First-principles data

InAl2Sb3 (Pm, no. 6), neutral aluminum-site vacancy (V_Al) (site 3 of 4), 24-atom cell, μi = μi(pure element) | HSE06 (remark: doubtful: it includes the strain energy of another functional's geometry) | defect formation energy 3.20 eV
Ba2CdS3 (Pnma, no. 62), substitutional strontium impurity at the barium site (Sr_Ba) (10-fold site), on 1 of 16 sublattice sites | PBEsol | calculated largest gap near EF 2.122 eV | calculated energy gap between occupied and unoccupied states 2.122 eV
MgSc3Ru2 (P4/mmm, no. 123), (110) face, 6.8 Å thick layer | HISS (remark: doubtful: it includes the strain energy of another functional's geometry) | surface energy 1.87 J m-2
Ca2LaNi (P4mm, no. 99), (110) face, 10.0 Å thick layer | PBEsol | work function Φ 2.85 eV
Na5PO4Te (P4/nmm) | HISS | calculated bandgap energy 4.01 eV
barium chromate (BaCrO4) (I41/amd, no. 141), (100) face, 11.7 Å thick layer | r²SCAN | ionisation energy 7.16 eV
Ni2AgIn (P-6m2, no. 187), substitutional zinc impurity at the indium site (Zn_In) (9-fold site), on 1 of 9 sublattice sites | r²SCAN | lattice parameter a 5.045 Å | cell length c 8.805 Å | average distance from the dopant site to its 9 nearest neighbors 2.657 Å | volumetric strain based on volume per atom -0.990 %
IrCo4 (I4/mmm, no. 139) | LDA | calculated bandgap energy 0.00 eV
Cd5ZnS5Te (P3m1, no. 156), substitutional indium impurity at the cadmium site (In_Cd) (site 1 of 5), on 1 of 20 sublattice sites | PET-OMat-S (machine-learned potential) | substitutional energy 0.58 eV
Sr2LaIr6Si6 (Fmmm, no. 69) | PBEsol (remark: doubtful: it relaxed to a cell whose proportions differ from the given one's by over 8%) | ΔHf -0.96 eV atom⁻¹
Ni6InSb (P-6m2, no. 187), neutral nickel-site vacancy (V_Ni) (site 2 of 2), 24-atom cell, μi = μi(pure element) | HSE06 (remark: doubtful: it includes the strain energy of another functional's geometry) | defect formation energy 0.70 eV
ScCu9In2 (C2/m, no. 12), neutral copper-site vacancy (V_Cu) (site 3 of 3), 36-atom cell, μi = μi(pure element) | HSE06 (remark: doubtful: it includes the strain energy of another functional's geometry) | defect formation energy 0.81 eV